Formula, Symmetry, Case, Method, Hf-site substitutional solution enthalpy of Sr [eV], Heat of solution of strontium on the hafnium sublattice at the solubility limit [eV], Volume change per Sr atom substituting for Hf [Å³]
Hf6C5N, "C2/m, #12", Sr at infinite dilution, r2SCAN, 3.43, 3.72, 10.5